{"formula": "cadmium pyroborate", "sg": "#2", "case": "biaxial ε∥ = +0.5%, (010) plane", "xc": "PBE+D3", "electron effective mass m* [mₑ]": 0.44}
{"formula": "ScBN₂", "sg": "#156", "xc": "r2SCAN", "remark": "doubtful", "electron effective mass m* [mₑ]": 0.97}
{"formula": "ordered WS₀.₂₅Se₁.₇₅", "sg": "#6", "case": "biaxial ε∥ = +0.5%, (001) plane", "xc": "GFN1-xTB (tight binding)", "remark": "doubtful", "electron effective mass m* [mₑ]": 0.61}
{"formula": "ordered ZnS₀.₂Se₀.₈", "sg": "#160", "xc": "PBE+D3(BJ)", "electron effective mass m* [mₑ]": 0.12}
{"formula": "B₂NP", "sg": "#187", "case": "P = 1 GPa", "xc": "PBE+D3", "electron effective mass m* [mₑ]": 0.10}
{"formula": "Na₆ZnS₄", "sg": "#186", "xc": "r2SCAN+D3(BJ)", "electron effective mass m* [mₑ]": 0.30}
{"formula": "Li2ClI", "sg": "Amm2", "xc": "LDA", "electron effective mass m* [mₑ]": 0.40}
{"formula": "Pb2ZrTiO6", "sg": "P4mm", "xc": "PBEsol", "remark": "doubtful", "electron effective mass m* [mₑ]": 0.95}